Formula & Space group & System & Method & Remark & Result \\
\hline
α-cristobalite SiO2(101) surface with 4.9 single silanol groups/nm² & - & reaction Ta-O-H* + ZnEt2 → Ta-O-ZnEt* + C2H6 (next cycle's ligand exchange; following O-H* + TaCl5 → O-TaCl4* + HCl and then O-TaCl4* + H2O → O-TaCl3(OH)* + HCl and then O-TaCl3(OH)* + H2O → O-TaCl2(OH)2* + HCl and then O-TaCl2(OH)2* + H2O → O-TaCl(OH)3* + HCl and then O-TaCl(OH)3* + H2O → O-Ta(OH)4* + HCl; the grafted Ta is bonded to one O and one OH of the surface), simulation cell of area 1.63 nm² & transition-state theory on HSE06-D3(BJ)//r²SCAN+rVV10 & r2SCAN+rVV10 missed its lab check on barriers & log10 reaction rate (s⁻¹ per free site, from the gas, 1 Torr, 300 °C) 4.2; log10 reaction rate (s⁻¹ per free site, from the gas, 1 Torr, 400 °C) 3.6; lg(k/s⁻¹) for passage over the barrier from the adsorbed state at 100 °C 9.6; lg(k/s⁻¹) for passage over the barrier from the adsorbed state at 200 °C 10.1; lg(k/s⁻¹) for passage over the barrier from the adsorbed state at 300 °C 10.5; lg(k/s⁻¹) for passage over the barrier from the adsorbed state at 400 °C 10.7 \\
ordered GeSe0.25S0.75 & No. 2 & As_S, ordered compound, not a random alloy, Wyckoff site 2i, 3 × Ge at d_avg = 2.44 Å & DD-RSH-CAM & this charge state isn't settled & distance between As and its nearest neighbor Se in the +2 charge state 2.46 angstrom; As off-site displacement, q = +2 0.76 angstrom \\
Ta2AlC & P63/mmc & interstitial Mo & PBEsol on r²SCAN geometries & not checked against measurements & Mo defect formation energy (reference: elemental bulk Mo) 2.79 eV \\
baddeleyite (ZrO2) & - & Va_O-Sc_Zr complex, charge -1, on the O site with 4 Zr at 2.15 to 2.27 Å, atom: Sc with 6 O at 2.05 to 2.30 Å, part of the defect & HSE06 ΔSCF on r²SCAN geometries & such values missed their lab check, which had only other elements & Sc 2p binding energy minus that of scandium substituting for zirconium in charge state -1 -0.87 eV \\
intermediate in the aqueous oxidation of the Si-H bond of SiH2(GeH3)-H (a cluster model of SiGe) by H2O2 with HF & - & 3 further explicit waters, etchant at 1 mol/L, its parts already together, multistep oxidation; at this point: adduct & B3LYP-D4/C-PCM & - & r(Si–H_leaving) 1.493 angstrom; Si–O distance to the incoming group 2.013 angstrom; angle θ between the newly formed bond and the bond to the leaving group (LG) 78 ° \\
Ga1 In1 O4 Zn1 & No. 10 & Li_Zn-Li_Zn complex, ordered cations, spin moment of 1 μB in the +1 charge state and 0 μB in the 0 charge state & DD-r²SCAN & such barriers missed their lab check, and real ones can be far lower & classical activation energy for electron capture at charge +1, from the CC diagram 0.73 eV \\
antipolar orthorhombic (Pbca) HfO2 with Sr on 3.12% of the cation sites and W on 3.12% of the cation sites & - & stress-free, one quasi-random Hf30SrWO64 cell & HSE06 on r²SCAN+rVV10 geometries & not checked against measurements & highest occupied level relative to that of the polar Pca2_1 phase, aligned at the anions 0.00 eV; conduction-band offset relative to the polar Pca21 phase (anion-aligned) -0.04 eV \\
vacancy-compensated Be-doped Pca2₁ ZrO2, Be on 3.12% of cation sites and vacancies on 1.56% of O sites & - & +2% biaxially strained (111) film, disorder represented by a single Zr31BeO63 SQS, concerted polarization flip via Pbcm as the oxygens pass between cations from one side of their plane to the other & r²SCAN+rVV10 & not checked against measurements & polarization switching barrier 168.0 meV per formula unit; energy of the switched state referenced to the as-built state, dopants staying on the same sites 19.8 meV per formula unit; spontaneous polarization P_s (half the switched charge along c) 76.2 μC/cm2; out-of-plane spontaneous polarization 43.5 μC/cm2 \\
a rearranged form of bare β-Si3N4(0001), after adsorbing 12.0 Cl per nm² & - & 1.50 nm² cell & r²SCAN+rVV10 & a rebuilt layer, which a real surface needn't reach; from a provisional projection & initial-state average ICOHP of the back bonds to N left unbroken, for surface Si that gains 1 added Cl neighbours -7.75 eV; mean ICOHP of the intact Si–N back bonds after modification, for surface Si bonded to 1 added Cl -8.14 eV \\
polar orthorhombic (Pca21) ZrO2 with Ca on 6.25% of the cation sites and compensating vacancies on 3.12% of the O sites & - & (001) film at 0% biaxial strain, one quasi-random Zr30Ca2O62 cell, uniform polarization reversal with oxygen crossing the cation planes, through Pbcm & r2SCAN & not checked against measurements; the polar phase is strongly distorted & polarization switching barrier 168.4 meV per formula unit; energy of the switched state referenced to the as-built state, dopants staying on the same sites 9.6 meV per formula unit; spontaneous polarization P_s (half the switched charge along c) 76.9 μC/cm2 \\
transition state for diffusion of F into the Si-terminated hexagonal MoSi2(10-11) surface & - & the least strongly bound of 9.8 F/nm² adsorbed atoms (7 per cell), the others staying on the surface, on the path between its preferred site in the top 2.15 Å and its preferred site 2.15 to 4.3 Å below the surface & rev-vdW-DF2 & - & lower of the two F vibrational frequencies perpendicular to the path (host atoms fixed) 289 cm⁻¹; higher frequency of the two F modes orthogonal to the reaction coordinate in a rigid host 381 cm⁻¹ \\
CHCHCHC adsorbed on Rh(100) & - & - & optB88-vdW//rev-vdW-DF2 & the same calculation in rev-vdW-DF2 missed its lab check & formation energy (reference species: CH4(g), H2(g)) 3.56 eV \\